{"compound": "ReCa₂LiN₄", "space_group": "P2₁/m, #11", "method": "r2SCAN meta-GGA", "effective mass mn* for electrons 11° away from the c axis [m0]": 0.69, "electron mass parallel to the b-axis [m0]": 0.77, "electron effective mass at 11° from the normal to the bc plane [m0]": 2.2}
{"compound": "LaPd6Au5", "space_group": "Immm", "method": "r2SCAN meta-GGA", "per-atom electron population of the occupied Au(5d) states": 9.7, "band center ε_5d − EF of occupied Au states [eV]": -4.01}